According to transition-state theory on optB88-vdW//r2SCAN+rVV10, the reaction HfCp2Cl2 → Hf(C5H5)Cl2* + C5H5* (HfCp2Cl2 = dichlorobis(cyclopentadienyl)hafnium) on clean (111) facet of Cu (0.88 nm² supercell, gas pressure 10 Pa) (remark: r2SCAN+rVV10 missed its lab check on sticking probabilities; a higher saddle may lie on the way; crowded by its periodic images; the product can fall back, so it assumes a further step that takes 1 s; the saddle covers only part of the step) has a lg(r_net / s⁻¹) per site, competing pathways excluded, T = 150 °C of -5.1, a lg(r_net / s⁻¹) per site, competing pathways excluded, T = 250 °C of -6.6, a lg(r_net / s⁻¹) per site, competing pathways excluded, T = 350 °C of -7.7 and a lg(r_net / s⁻¹) per site, competing pathways excluded, T = 450 °C of -8.4.

According to HSE06 (relaxed in HSE06), molecular O2 at an interstitial site in a-InGaZnO4 (site: beside a void, form at q = 0: triplet O2, metal bonds: none on either O, E_C − E_F = 0 eV, reference: O2(g)) (remark: a learned potential made the glass; not checked against measurements, and a related check on crystals missed; without dispersion; one site in one model) has an energy of formation for charge state 0 of 1.12 eV, an energy of formation for charge state -1 of 0.04 eV and an energy of formation for charge state -2 of -0.12 eV.